We ran DFT (r2SCAN) on Bi2GeTe4 (R-3m) (elements: Bi and Te) and found that its minimum Bi/Te site-exchange energy is 1.36 eV.

We ran r2SCAN+rVV10 on the trigonal HgSbP (0001) surface (P3m1) and found that its γ_surf is 0.4 J m⁻².